Calculated properties

DFT-LDA gives a 2D slab of Sc3BiS2Se2Te2 an electron band mass of 0.45 m_e.

DFT-LDA gives Sn2Ge2AsS2Cl in Pm an electron band mass of 0.34 m_e.

r2SCAN meta-GGA predicts that Ba2SrSn3O9 in P-3m1, trigonal has an electron band mass of 0.20 m_e.

DFT (PBEsol) predicts that Li4AlTaO6 in Amm2, orthorhombic has an electron band mass of 1.38 m_e.

DFT (PBEsol) gives YSc2In3N6 in C2/m (remark: doubtful: the gap is so narrow that the bands may be inverted) an electron band mass of 0.08 m_e.

DFT-LDA predicts that MgGeO3 in C2/m has an electron band mass of 0.31 m_e.

LAK predicts that ordered SrHf0.5Zr0.5O3 in I4/m, tetragonal has an electron band mass of 0.69 m_e.

r²SCAN+rVV10 predicts that ordered Sn0.25Ge0.75Te0.125S0.125Se0.75 in Cm, monoclinic has an electron band mass of 0.30 m_e.